DFT results

Calculations on Zn4SnSiO8 in F-43m with vdW-DF-cx yield a cell volume per atom of 11 Å³ per atom.